Computed values

low-density a-InGaZnO<sub>4</sub> (ρ = 5.53 g/cm³), In atom (bonded to 6 O; 3.95 Å from the defect) at an O vacancy (charge +2; the missing O was bonded to 2 In, 1 Ga and 1 Zn; nearest metals Zn at 2.2 Å, In at 2.5 Å, In at 2.6 Å, Ga at 3.0 Å and Ga at 3.3 Å) by r2SCAN (remark: such values missed their lab check, which had only other elements; a learned potential made the glass; includes a lasting rearrangement of the glass) => ¹¹⁵In C_Q -128 MHz, EFG tensor asymmetry 0.74